Computed values

bare (-111) surface of monoclinic ZrO2, surface Zr atom (bonded to 6 O and H; 1.4 Å below the adsorbate-free surface's top heavy atom; one of 3 alike) beside intact adsorbed Si2H6, areal coverage of 0.75 per square nanometer
functional: PBEsol ΔSCF on r2SCAN+rVV10 geometries
remark: its lab check passed, but had no case like this; at best metastable, as a reacted form is lower; less sure, as electrons probably drifted into a level that the hole pulls down; less sure for a transition metal in a compound
XPS chemical shift of Zr 3d5/2 from the substrate component: -0.11 eV